Relaxed structures from a DFT study of interstitial H in amorphous In-Sc oxide (In:Sc = 5:1)

They can include metastable forms and reference structures, such as a clean host or a free molecule. Learned potentials proposed many of the starting structures, and made any amorphous part.

A periodic cell (HIn50O90Sc10, charge -1), relaxed in HSE06:
151
Lattice="12.4882 0 0 0 12.4882 0 0 0 12.4882" pbc="T T T"
Sc 8.856 10.717 0.107
In 4.202 1.601 0.221
O 5.746 12.451 0.222
In 1.149 0.894 0.37
O 11.567 0.028 0.477
O 11.419 6.908 0.632
In 7.176 7.575 0.801
In 0.866 7.685 1.01
O 1.535 11.222 1.018
O 6.939 5.284 1.067
In 7.306 1.101 1.213
O 9.154 2.159 1.219
O 10.311 9.586 1.193
Sc 5.896 10.605 1.226
O 11.272 3.663 1.272
O 0.879 5.506 1.452
O 2.866 7.504 1.482
In 9.149 4.331 1.634
O 5.46 8.553 1.649
O 2.945 0.923 1.716
O 7.872 11.412 1.72
In 2.873 5.233 1.821
In 12.044 10.813 1.764
O 5.494 2.274 1.899
In 10.94 1.522 2.013
O 0.462 1.813 2.123
In 10.361 7.767 2.425
O 8.258 7.918 2.506
In 6.037 4.178 2.641
O 0.014 8.768 2.607
In 2.93 11.596 2.68
In 12.237 4.428 2.924
O 10.335 5.654 2.85
O 5.205 11.612 2.886
O 10.702 12.11 2.903
O 4.516 5.613 3.097
In 4.156 7.825 3.227
O 7.554 1.001 3.409
O 2.316 3.949 3.436
O 7.968 3.926 3.398
In 1.906 1.934 3.504
O 0.867 11.264 3.585
O 3.423 9.876 3.733
In 8.728 11.642 3.696
In 5.407 1.183 3.857
O 10.824 2.638 3.859
H 11.047 9.79 3.933
In 1.411 9.31 4.217
O 3.279 0.653 4.323
O 2.47 7.459 4.446
O 5.39 3.313 4.507
O 10.087 7.848 4.545
In 7.815 8.092 4.529
In 8.853 2.297 4.577
O 5.643 8.234 4.623
O 10.722 10.283 4.689
In 5.327 10.562 4.749
O 7.538 10.288 4.765
In 11.843 12.238 4.772
O 12.204 4.879 4.907
In 10.225 5.755 5.015
In 3.673 4.444 5.072
O 9.675 0.394 5.173
O 0.594 1.521 5.193
O 8.119 6.11 5.325
O 5.562 0.082 5.606
In 6.946 4.414 5.657
Sc 11.745 3.095 5.823
O 0.397 8.639 5.866
O 9.836 3.921 5.977
Sc 10.945 8.768 6.192
O 7.586 2.493 6.286
In 2.584 0.674 6.354
O 2.989 2.745 6.407
O 2.429 5.376 6.418
O 5.223 5.474 6.363
Sc 1.798 7.218 6.353
O 2.24 11.023 6.489
In 5.356 7.695 6.657
O 7.479 8.173 6.747
O 5.382 9.986 6.779
O 10.566 6.868 7.013
O 9.615 10.069 7.079
In 7.493 10.291 7.07
In 10.026 12.407 7.136
O 3.35 8.168 7.324
In 6.018 1.04 7.365
In 0.346 11.154 7.379
O 10.745 1.948 7.459
Sc 8.604 6.627 7.497
O 7.855 12.352 7.507
O 0.128 3.953 7.707
O 7.559 4.917 7.701
Sc 2.244 3.934 7.781
In 9.028 3.292 7.858
O 3.869 0.134 8.047
In 3.66 10.364 7.987
O 0.936 0.621 8.063
O 5.609 2.864 8.292
Sc 5.654 4.896 8.447
O 1.158 6.905 8.408
O 11.938 9.535 8.365
O 5.481 7.035 8.721
In 11.851 5.767 8.793
In 12.256 2.241 8.951
O 9.932 4.921 9.034
In 3.354 6.97 9.092
In 9.948 9.643 9.113
O 10.286 11.95 9.141
O 3.545 4.894 9.18
O 8.392 7.496 9.311
O 7.855 10.184 9.273
O 2.035 10.295 9.446
O 8.425 2.123 9.507
O 1.898 2.686 9.457
In 2.417 0.65 9.55
O 5.008 9.827 9.644
In 8.215 12.341 9.644
O 6.196 0.367 9.707
In 0.739 8.528 9.767
In 6.641 8.512 9.992
O 11.353 7.458 10.06
In 6.356 2.44 10.207
O 6.793 4.778 10.257
In 8.697 5.782 10.554
O 11.204 1.856 10.697
O 0.524 4.861 10.655
O 2.672 7.79 10.804
In 5.204 11.438 10.896
O 0.804 12.386 10.929
Sc 2.513 3.985 10.97
Sc 11.206 12.302 10.986
O 10.3 10.204 11.094
O 3.462 0.086 11.212
O 4.65 3.082 11.286
In 9.298 2.385 11.484
O 9.018 0.043 11.615
O 5.83 7.211 11.611
In 2.101 10.668 11.563
In 10.686 8.318 11.837
In 5.619 4.949 11.929
O 0.532 9.075 11.903
O 9.63 4.494 11.955
O 8.81 7.302 12.031
O 7.261 2.463 12.058
O 7.111 9.812 12.146
O 2.191 2.593 12.277
In 11.813 4.948 12.27
In 4.072 8.085 12.339
O 3.625 5.264 12.395
O 4.077 10.184 12.41
